1. K3Ca2NpO6 (potassium calcium neptunium oxide) in C2/m, monoclinic: r2SCAN+U mean net atomic charge of K from Bader analysis 0.81 e, mean net atomic charge of Ca from Bader analysis 1.55 e, mean net atomic charge of Np from Bader analysis 2.59 e, mean net atomic charge of O from Bader analysis -1.35 e
2. Ca8Pt2In intermetallic in C2/m, monoclinic: DFT (r2SCAN) absorption cross section per unit volume of a small sphere in water from 400 to 700 nm 40 μm²/μm³, absorption cross section per unit volume of a small sphere in water from 700 to 1350 nm 6.4 μm²/μm³
3. hcp Pd in P63/mmc: DFT (r2SCAN) Pd 4d partial density of states at the Fermi level per eV per Pd atom 1.29
4. Y4Cu3Ga intermetallic in Pmm2, orthorhombic: DFT (r2SCAN) average volume of yttrium atoms by Bader partitioning 18.0 Å3, average volume of copper atoms by Bader partitioning 25.6 Å3, average volume of gallium atoms by Bader partitioning 28.8 Å3
5. DyTi2Ga4 intermetallic in I4/mmm, tetragonal: DFT (r2SCAN) average volume of dysprosium atoms by Bader partitioning 17.0 Å3, average volume of titanium atoms by Bader partitioning 12.4 Å3, average volume of gallium atoms by Bader partitioning 20.4 Å3
6. MnNiPtZn intermetallic in I-4m2, tetragonal: DFT (r2SCAN) average imaginary part of the interband relative permittivity (800–2500 nm) 45
7. Pd3AuZn8 in C2/m: DFT (r2SCAN) imaginary dielectric function ε2 (interband only) at 3 eV 10, imaginary dielectric function ε2 (interband only) at 5 eV 6.5
8. C14H2F10N2O2 in P21/c, monoclinic: r2SCAN+rVV10 mean net atomic charge of C from Bader analysis 0.76 e, mean net atomic charge of H from Bader analysis 0.54 e, mean net atomic charge of O from Bader analysis -1.22 e, mean net atomic charge of N from Bader analysis -1.32 e, mean net atomic charge of F from Bader analysis -0.66 e
9. BaCu(PO4)Cl in P212121, orthorhombic: DFT (r2SCAN) elastic constant C44 42.5 GPa, elastic constant C55 29.3 GPa, elastic constant C66 36.4 GPa
10. Rb4Ag2SbAs in Amm2, orthorhombic: r2SCAN+rVV10 n(Rb 4p) per atom summed over filled states 6.0, VBM-referenced center of mass of the occupied Rb 4p partial DOS -11.96 eV, n(Ag 4d) per atom summed over filled states 9.9, VBM-referenced center of mass of the occupied Ag 4d partial DOS -3.89 eV, n(Sb 5s) per atom summed over filled states 1.7, VBM-referenced center of mass of the occupied Sb 5s partial DOS -8.14 eV
11. LaAuZn2 intermetallic in F-43m, cubic: DFT (r2SCAN) n(La 5d) per atom summed over filled states 3.2, occupied La 5d band center relative to the Fermi level -2.27 eV, n(La 4f) per atom summed over filled states 0.2, occupied La 4f band center relative to the Fermi level -2.13 eV, n(Au 5d) per atom summed over filled states 9.6, occupied Au 5d band center relative to the Fermi level -4.63 eV
12. YMg2Cu2 intermetallic in P21/m, monoclinic: DFT (r2SCAN) imaginary dielectric function ε2 (interband only) at 3 eV 8.3, imaginary dielectric function ε2 (interband only) at 5 eV 5.2